DFT results

With r²SCAN+rVV10, we obtain for CsBe2(BO3)F2 in R32, no. 155 a net moment of 0.00 μB per atom. With r²SCAN+rVV10, we obtain for Zr4P3Te2 in R3m a net moment of 0.00 μB per atom.